Computed values

Compound; Case; Theory; Remark; Result
2×1-reconstructed Si(100) with each dimer atom terminated by one H; reaction Si-H* + B2H6 → Si-B2H5* + H2 (ligand exchange on a hydrogen-ended surface), slab model with a 1.18 nm² lateral cell; transition-state theory on ωB97M-V//r2SCAN+rVV10 with a CCSD(T) cluster correction; "not checked against measurements; other bonds change too"; "base-10 logarithm of the rate constant (s⁻¹) at 300 °C, with the adsorbed state as the initial state -0.7; base-10 logarithm of the rate constant (s⁻¹) at 400 °C, with the adsorbed state as the initial state 1.3"
low-cristobalite SiO2(101) carrying 4.9 single silanol (≡Si–OH) sites per nm²; etch step (*O)3SiF + HCl(g) + H2O(g) → (*O)2SiClF + *OH + H2O(g) (HCl breaking the Si-O back bond, with H2O as the proton's relay), simulation box with 1.63 nm² in-plane area; transition-state theory on HSE06-D3(BJ)//r2SCAN+rVV10 with a ωB97M-V cluster correction; "r2SCAN+rVV10 missed its lab check on barriers; a lower adsorbed state, with the proton already passed, may exist; the products lie above the transition state"; "log10 of the forward rate constant (s⁻¹) at 25 °C, starting from the adsorbed reactant -14.4; log10 of the forward rate constant (s⁻¹) at 250 °C, starting from the adsorbed reactant -2.7; log10 of the forward rate constant (s⁻¹) at 600 °C, starting from the adsorbed reactant 3.6"
otherwise uncovered silicon (001) surface with 2×1 periodicity; reaction Cl* + H* → HCl(g) (recombinative desorption) at the two atoms of one dimer (Ge-Cl and Ge-H), slab model with a 2.36 nm² lateral cell; transition-state theory on rev-vdW-DF2//r2SCAN+rVV10; "r2SCAN+rVV10 missed its lab check on barriers; the products lie above the transition state"; "log10 of the rate constant in s⁻¹ at 400 °C 2.9; log10 of the rate constant in s⁻¹ at 600 °C 5.2; log10 of the rate constant in s⁻¹ at 800 °C 6.7; log10 of the rate constant in s⁻¹ at 1000 °C 7.8"
2×1-reconstructed Ge(100) with each dimer atom terminated by one H; reaction Ge-H* + InMe3 → Ge-InMe2* + CH4 (ligand exchange on a hydrogen-ended surface), slab model with a 1.28 nm² lateral cell; transition-state theory on rev-vdW-DF2//r2SCAN+rVV10; not checked against measurements; "base-10 logarithm of the rate constant (s⁻¹) at 300 °C, with the adsorbed state as the initial state 5.8; base-10 logarithm of the rate constant (s⁻¹) at 400 °C, with the adsorbed state as the initial state 6.8"